Calculated properties

Q: What does HISS+SOC give for GaV$_4$Ge in P4/mmm, tetragonal?
A: The density of states within about 0.2 eV of the Fermi level is 0.346 states/eV per atom.